Computed values

According to PBEsol, the (10-10) surface of V2W [P-3m1] (7.3 Å film) has a density of electronic states g(E) within roughly 0.2 eV on either side of the Fermi level of 1.275 states/eV per atom.
According to HSE06, the neutral point defect Li_Zr (site 2 of 2) in LiZr3 [I4/mmm] (cell size N_atoms = 32) has a density of electronic states g(E) within roughly 0.4 eV on either side of the Fermi level of 0.891 states/eV per atom.
At the LDA level, a 2D form of ordered ZrSe1.5Te0.5 [Cc] (layer number N = 1) shows an ionization potential of 5.4 eV.
According to HSE06, MgSc2N [P63/mmc] has a density of electronic states g(E) within roughly 0.2 eV on either side of the Fermi level of 0.761 states/eV per atom.
According to r²SCAN, Rh3Co2Al5 [P2/m] has a volume of 12 A^3/atom.
At the r2SCAN+rVV10 level, ZrSn3O8 [Immm] (remark: doubtful: it includes the strain energy of another functional's geometry) shows an energy of mixing ΔE_mix (reference states: SnO2 and ZrO2, both in space group P42/mnm) of 22.08 meV per atom.
According to PBEsol, the (0 0 1) face of ZnVO3 [P-1] (19.9 Å slab) has an E_surf of 0.5 J/m2.
At the HSE06 level, the point defect Li_Pd (site 2 of 5) in ScNbPd14 [P4/mmm] (1 in every 28 substituted) shows a density of electronic states g(E) within roughly 0.4 eV on either side of the Fermi level of 0.552 states/eV per atom.
According to r²SCAN, a neutral Ta vacancy in TaPt6Ga [P4/mmm] (32-atom cell, from the pure elements) has an energy of formation of 3.0 eV.
According to r2SCAN+rVV10, MgCdZn2Te4 [P3m1] has a direction-averaged hole mass m_h (harmonic mean) of 0.318 m_e.
At the HSE06 level, the neutral point defect V_Se (site 1 of 4) in a sheet of Sn3GeS4Se4 (cell size N_atoms = 36) shows a distance between the outermost atomic planes of 3.574 Å, an average outward relaxation of the first-neighbor shell around the defect of 0.160 Å and a max. displacement of host atoms of 0.363 Å.
According to r²SCAN, the (1 1 0) face of CuGaGe [F-43m] (10.2 Å slab) has an average nearest-neighbor distance ⟨d_NN⟩ of 2.482 Å, a distance between the top and bottom atomic planes of the slab of 8.309 Å and a shortest interatomic distance of 2.430 Å.
According to HSE06, the (1 1 0) face of Au3Sn2Ge2 [C2/m] (11.3 Å slab) (remark: doubtful: it includes the strain energy of another functional's geometry) has an E_surf of 0.5 J/m2.
According to PBEsol, the (110) surface of Mg2PdBi [P4/mmm] (7.0 Å film) has a density of electronic states g(E) within roughly 0.2 eV on either side of the Fermi level of 0.277 states/eV per atom.
According to LDA, InAlSeS [Pnma] (remark: doubtful: it includes the strain energy of another functional's geometry) has a ΔE_f of -0.8 eV per atom.
At the r²SCAN level, Fe2Pd5 [P-1] shows a density of electronic states g(E) within roughly 0.4 eV on either side of the Fermi level of 0.627 states/eV per atom, a spin polarization near the Fermi level of -59.59 % and a maximum atom-resolved spin moment of 3.504 Bohr magnetons.
At the HSE06 level, a (001) film of Fe3Co4 (about 10 Å thick ({100} on the underlying cubic axes), with Ni for the outermost Co) (remark: doubtful: the cells may be in different spin or electronic states, so their differences needn't come from the stated change) shows a vacuum work function of 3.5 eV.
At the HSE06 level, the point defect Mo_Ru in TaRuCu2 [I4/mmm] (1 in every 9 substituted) shows a density of electronic states g(E) within roughly 0.4 eV on either side of the Fermi level of 0.344 states/eV per atom.
At the PBEsol level, the (0 0 1) face of trirutile-type MgBi2O6 (4.9 Å slab) shows an E_surf of 1.7 J/m2.
At the HISS level, the (11-20) surface of MgCd3Se3Te [P3m1] (10.9 Å film) shows an ionization potential of 6.2 eV.
At the r2SCAN-L level, Y12Ni6Sn [Im-3] shows a density of electronic states g(E) within roughly 0.4 eV on either side of the Fermi level of 0.839 states/eV per atom.
At the r2SCAN+D3(BJ)-ATM level, the (1 1 0) face of Ba2AuCu [Amm2] (9.7 Å slab) shows a vacuum work function of 2.4 eV.
According to HSE12, the point defect W_Si in elemental silicon-III (1 in every 64 substituted) (remark: doubtful: a hybrid seldom loses a moment, so this one has probably kept a false state from its start) has a calculated largest energy gap near the Fermi level of 0.335 eV, a calculated HOMO-LUMO energy gap ΔE_HL of 0.335 eV, a cell spin magnetic moment of 0.000 Bohr magnetons and a maximum atom-resolved spin moment of 0.018 Bohr magnetons. When undoped Si (BC8, Ia-3) is measured, the band gap is 0.03 eV (direct).
According to r²SCAN, the (11-20) face of ThCd2 [P6/mmm] (5.0 Å slab) has an E_surf of 1.0 J/m2.
According to PBEsol, W substituting for Hf (8-fold site) in Hf5In3 [P63/mcm] (1 in 20) has a substitution energy of 0.8 eV.
At the HSEsol level, the neutral point defect V_As in Ba4As [I4/m] (cell size N_atoms = 25) shows a density of electronic states g(E) within roughly 0.4 eV on either side of the Fermi level of 0.915 states/eV per atom.
According to r²SCAN, the neutral point defect V_W (site 1 of 2) in W2Rh3Co3 [P-6m2] (cell size N_atoms = 24) has a density of electronic states g(E) within roughly 0.4 eV on either side of the Fermi level of 0.809 states/eV per atom, a spin polarization near the Fermi level of -29.09 %, a cell spin magnetic moment of 11.37 Bohr magnetons and a maximum atom-resolved spin moment of 1.506 Bohr magnetons.
According to PBEsol, the neutral point defect V_Rh (next to 2 In and 10 Rh) in Rh7In [Fm-3m] (32-atom supercell, In-rich conditions) has an energy of formation of 1.7 eV.
According to PBEsol, Ga3Al2N2Sb2P [Cm] has a ΔE_f of -0.2 eV per atom.
At the PET-MAD-S 1.6 (machine-learned potential) level, FrNa2Bi [Pmmn] shows a ΔE_f of -0.5 eV per atom.
At the PET-MAD-S 1.6 (machine-learned potential) level, V2W3Sn [Cmmm] shows a volume of 16 A^3/atom.
At the PET-MAD-S 1.6 (machine-learned potential) level, a neutral Ta interstitial in Ca3TaN3 [Cmcm] (28-atom cell, from the pure elements) shows an energy of formation of 5.1 eV.